{"formula": "Bi2CuSnS5", "sg": "Cmc21, no. 36", "xc": "DFT (r2SCAN)", "ΔE_f [eV/atom]": -0.37}
{"formula": "Li2NpMo2O10", "sg": "P-1, no. 2", "xc": "r2SCAN+U", "ΔE_f [eV/atom]": -2.34}
{"formula": "Mg2ScNpN4", "sg": "P2/m, no. 10", "xc": "DFT (r2SCAN)", "ΔE_f [eV/atom]": -1.45}
{"formula": "Cu3ZnAl2", "sg": "P4/mmm, no. 123", "xc": "DFT (r2SCAN)", "ΔE_f [eV/atom]": -0.18}